Computed values

Compound & Symmetry & System & expt. & Method & Remark & Work function [eV] \\
\hline
rhombohedral AsHg$_2$I & R3m, no. 160 & free-standing 2D crystal, 3-layer & - & r2SCAN+D4 & doubtful & 3.62 \\
rhombohedral GaSTeTl & R3m, no. 160 & free-standing 2D crystal, 1L & - & PBE+D3(BJ) & - & 4.54 \\
monoclinic cobalt monogermanide (100) & C2/m, no. 12 & 16.9 Å slab & - & GGA-PBEsol & - & 4.57 \\
rhombohedral intermetallic Hf$_2$CoAuSn$_2$ & R3m & (11-20) surface, 6.6 Å film & - & DFT-LDA & - & 4.50 \\
Ti2CN & Pmmn & (010) surface, 6.4 Å film & - & GGA-PBEsol & - & 3.50 \\
VSSe & P3m1 & sheet, 3 layers & - & GGA-PBEsol & doubtful & 4.98 \\
WC-type niobium nitride (11$\bar{2}$0) & P$\bar{6}$m2, no. 187 & 7.3 Å slab & NbN (phase not stated): work function = 3.92 eV & GGA-PBEsol & - & 4.13 \\
ordered ZrSnS$_2$Te$_{1.5}$Se$_{0.5}$ & - & free-standing 2D crystal & - & GGA-PBE & doubtful & 5.49 \\